Simulation summary

We ran HSE06 hybrid DFT on Li2CaTa2O7 (Cmcm) and found that its calculated band gap is 4.14 eV.
We ran HSE06 hybrid DFT on CN (Pnnm) and found that its calculated band gap is 5.22 eV.